First-principles data

- ZrC (Fm-3m, no. 225), vacancy-mediated In diffusion, Zr-site substitutional–vacancy pair, vacancy also on the Zr site: DFT-r2SCAN Bader charge of In (in the lowest state) 0.66 e, magnetic moment of In (in the lowest state) 0 μB, relaxation volume (in the lowest state) -2.3 Å³, shortest In-C distance (in the lowest state) 2.39 Å
- RuTi (Pm-3m, no. 221), vacancy-mediated In diffusion, Ti-site substitutional–vacancy pair, vacancy also on the Ti site: DFT-r2SCAN Bader charge of In (at the transition state) 0.35 e, magnetic moment of In (at the transition state) 0 μB, relaxation volume (at the transition state) 3.5 Å³, shortest In-Ru distance (at the transition state) 2.71 Å, shortest In-Ti distance (at the transition state) 3.03 Å